Computed values

RuO<sub>2</sub> on CO-precovered Ru(0001) (7.9 CO/nm²), supercell area of 1.02 nm² by RPBE//rev-vdW-DF2 (remark: the same calculation in rev-vdW-DF2 missed its lab check on clean surfaces) -> adsorbate binding energy (negative = attractive) -2.38 eV, change in adsorption energy relative to the clean surface (positive = weaker binding) 1.15 eV
SiI<sub>4</sub>* -> SiI<sub>3</sub>* + I* on δ-Ni<sub>2</sub>Si(100) with Ni termination, in the b < a < c setting by RPBE//rev-vdW-DF2 (remark: not checked against measurements) -> reaction energy at infinite separation of the adsorbed species -1.89 eV
MoOBr<sub>2</sub>* → MoBr<sub>2</sub>* + O* on the Si-terminated tetragonal MoSi<sub>2</sub>(112) surface by harmonic transition-state theory on rev-vdW-DF2 (remark: this method missed its lab check on barriers) -> log10(k<sub>1</sub>/s⁻¹), forward step, T = 200 °C 9.8, log10(k<sub>1</sub>/s⁻¹), forward step, T = 300 °C 10.4, log10(k<sub>1</sub>/s⁻¹), forward step, T = 400 °C 10.7, log10 of the site-normalized backward rate constant in s⁻¹ at unit coverages, 300 °C 5.0
methylated amorphous SiO2 (a model of SiOCH), with 2.8 Si-CH3 and 1.4 OH per nm², carrying the product of O-H* + Mo(NtBu)2(NMe2)2 → O-Mo(NtBu)2(NMe2)* + HNMe2, reaction Mo(NtBu)2(NMe2)* + H2 → MoH(NtBu)(NHtBu)(NMe2)*, surface cell area 1.45 nm² by r²SCAN+rVV10 (remark: one patch of a glass that a learned potential made; the reference surface relaxed to a lower form; the slab may have a lower form) -> bond distance of the new H-N bond in the final state 1.02 Å, bond distance of the new Mo-H bond in the final state 1.70 Å
antipolar o-HfO<sub>2</sub> (Pbca) doped with 6.25 cat.% V and with N on 3.12% of the anion sites, unstressed, disorder represented by a single Hf<sub>30</sub>V<sub>2</sub>O<sub>62</sub>N<sub>2</sub> quasirandom cell by LDA (remark: not checked against measurements) -> shortest cell edge in the pseudocubic setting 4.929 Å, intermediate-length cell edge in the pseudocubic setting 4.988 Å, length of the longest pseudocubic cell edge 5.161 Å
elementary step Al(CH<sub>3</sub>)BrCl* → Al(CH<sub>3</sub>)Cl* + Br* at the Al/Sc-terminated (111) surface of Al<sub>3</sub>Sc by RPBE//rev-vdW-DF2 -> reaction barrier measured from the adsorbed reactant 0.10 eV, E<sub>TS</sub> relative to the gas-phase reactant -0.81 eV
gaseous IrOI, name: iodooxoiridium by ωB97M-V//ωB97X-D3(BJ) (remark: a ground state's spin is unsure; spin-contaminated) -> ΔE for cation relaxation from the neutral equilibrium structure -0.06 eV, E(anion//anion) − E(anion//neutral) -0.13 eV
extra O atom at an interstitial site near the amorphous Al<sub>2</sub>O<sub>3</sub>/amorphous InGaZnO<sub>4</sub> interface, 5.3 Å into the amorphous InGaZnO4 from interface 2, bonded to 1 Ga + 1 O + 1 Zn at charge +2, bonded to 1 Ga + 2 In at charge -2 by HSE06 (remark: one site in one model) -> net spin moment of the cell at charge 0 0.00 μ_B, shortest interatomic distance from the O atom to a bonded neighbor, O, charge state 0 1.446 Å, IAO partial charge on O (charge state 0) -0.45 e
Ir dissolved interstitially in a-SiCN:H with 39% H, q = +2, average of the lowest-energy sites of the cells by r2SCAN (remark: the glass is a bond-switching model) -> net atomic charge of Ir from Bader analysis -0.12 e, total magnetisation 1 μ_B
a free-standing (112) film of 8 cation layers cut from tetragonal (P42/nmc) HfO2, indexed on a 3.6 × 3.6 × 5.2 Å cell, with 1 H2O taken up on each face per 36 Å² cell by r²SCAN+rVV10 (remark: not checked against measurements; it may have no barrier to the lower form; only metastable) -> surface stress along the 5.04 Å cell edge (tensile positive) -2.11 N/m, τ<sub>⊥</sub> (surface stress normal to the 5.04 Å cell edge, tension positive) 3.23 N/m, absolute off-diagonal component of the surface stress tensor, with one axis along the 5.04 Å cell edge 0.61 N/m
the reaction MoH2Cp2* + H* → MoHCp2* + H2* on Mo(110) by optB88-vdW//rev-vdW-DF2 (remark: this method puts whole depositions too far uphill) -> reaction energy at infinite separation of the adsorbed species -0.78 eV
InP (space group F-43m) doped with 7.3×10²⁰ cm⁻³ Si occupying 3.7% of the P sublattice, non-SOC calculation, ordered array of charge-neutral dopants, undoped r2SCAN+rVV10 cell parameters by HSE06 on r²SCAN geometries (remark: not checked against measurements) -> valence-band shift ΔE<sub>v</sub> relative to the undoped crystal, aligned at the host cores 0.239 eV, valence-band-edge spectral weight after doping 79 %, Si character at the top of the valence band 9.3 %, ΔE<sub>CBM</sub> (doped minus undoped, host cores aligned) 0.086 eV, unfolded spectral weight of the conduction band minimum 97 %, silicon character of the conduction band edge 0.8 %